DFT results

- ZnO (wurtzite), Na content 4.17% and In content 4.17% of cation sites, 0 GPa, one Zn44Na2In2O48 quasirandom supercell, spatially uniform +P to −P switching through P6_3/mmc: HSE06 on r2SCAN+rVV10 geometries theoretical energy gap (at the transition state) 2.47 eV
- antipolar orthorhombic (Pbca) Hf0.5Zr0.5O2 doped with 12.5 cat.% Gd, charge-compensated by oxygen vacancies on 3.12% of the O sites, εxx = εyy = -2% referred to the polar phase's (111) plane, this phase's own lowest-energy orientation, one SQS realization, Hf14Zr14Gd4O62: PBEsol (remark: not checked against measurements; 4f levels left out) theoretical energy gap (counting any defect levels) 3.84 eV